{"compound": "ScPtSn", "space_group": "P6₃mc", "method": "DFT (PBEsol)", "mean density of states in a window of roughly ±0.2 eV centred on EF [states/eV per atom]": 0.717}
{"compound": "Pt₂CuZn", "space_group": "R3̄m", "system": "(112̄0) surface, 8.3-Å-thick slab", "method": "r2SCAN meta-GGA", "mean density of states in a window of roughly ±0.2 eV centred on EF [states/eV per atom]": 0.496}
{"compound": "Ag₂PdSn", "space_group": "P6̄m2", "method": "DFT (PBEsol)", "mean density of states in a window of roughly ±0.2 eV centred on EF [states/eV per atom]": 0.493, "⟨vF⟩ [10⁵ m/s]": 6.910, "Voigt–Reuss–Hill shear modulus [GPa]": 9.90, "Young's modulus (Voigt–Reuss–Hill average) [GPa]": 28.74, "stiffness matrix element C11 [GPa]": 126.9, "stiffness matrix element C12 [GPa]": 93.39}
{"compound": "Sc2PdAu", "space_group": "P4/mmm", "system": "(110) surface, 7.0 Å film", "method": "DFT (PBEsol)", "mean density of states in a window of roughly ±0.2 eV centred on EF [states/eV per atom]": 0.819}
{"compound": "MoPt3Pd3", "space_group": "P63/m", "system": "(0001) surface, 6.7 Å film", "method": "vdW-DF3-opt2", "mean density of states in a window of roughly ±0.2 eV centred on EF [states/eV per atom]": 0.840}
{"compound": "Ta₃NbC", "space_group": "C2/m", "system": "(110) surface, 9.4-Å-thick slab", "method": "HSE12s", "mean density of states in a window of roughly ±0.2 eV centred on EF [states/eV per atom]": 0.700}
{"compound": "MgZn₂", "space_group": "C2/c", "method": "DFT (PBEsol)", "mean density of states in a window of roughly ±0.2 eV centred on EF [states/eV per atom]": 0.259}
{"compound": "ZrNb₂C₂", "space_group": "Immm", "system": "(100) surface, 9.7-Å-thick slab", "method": "rVV10", "mean density of states in a window of roughly ±0.2 eV centred on EF [states/eV per atom]": 0.467}